{"formula": "GaYTe3", "sg": "Cmc21", "xc": "HSE06", "calculated band-gap energy [eV]": 0.99}
{"formula": "GeVO5P", "sg": "Pna21", "xc": "HSE06", "calculated band-gap energy [eV]": 3.06}